SnH2I⁻(g) → SnH2⁻(g) + I(g)
functional: ωB97M-V//ωB97X-D3(BJ)
remark: not checked against measurements
reaction energy for dissociation at 0 K: 3.18 eV

the gas-phase dissociation SnClBr⁻ → SnCl⁻ + Br
functional: ωB97M-V//ωB97X-D3(BJ)
remark: not checked against measurements
reaction energy for dissociation at 0 K: 3.64 eV

the gas-phase dissociation SiF2(NCO)⁺ → SiF2 + NCO⁺
functional: ωB97M-V//ωB97X-D3(BJ)
remark: not checked against measurements
reaction energy for dissociation at 0 K: 6.30 eV

gas-phase dissociation GeMe3(acac)⁺ (in loosely held pieces) → GeMe3⁺ + acac, acac: acetylacetonato
functional: ωB97M-V//ωB97X-D3(BJ)
remark: not checked against measurements
reaction energy for dissociation at 0 K: 2.10 eV

the gas-phase dissociation IrCp(CO)2⁺ → IrCp(CO) + CO⁺
functional: ωB97M-V//ωB97X-D3(BJ)
remark: not checked against measurements; a ground state's spin is unsure
reaction energy for dissociation at 0 K: 9.67 eV

gas-phase dissociation PHMe⁺ → PH⁺ + CH3
functional: ωB97M-V//ωB97X-D3(BJ)
remark: not checked against measurements
reaction energy for dissociation at 0 K: 4.34 eV

the gas-phase dissociation SiMe2(nBu)⁺ → SiMe2⁺ + nBu
functional: ωB97M-V//ωB97X-D3(BJ)
remark: not checked against measurements
reaction energy for dissociation at 0 K: 4.57 eV

Pb(OH)3⁺ → OH⁺ + Pb(OH)2 (gas phase)
functional: ωB97M-V//ωB97X-D3(BJ)
remark: not checked against measurements
reaction energy for dissociation at 0 K: 5.16 eV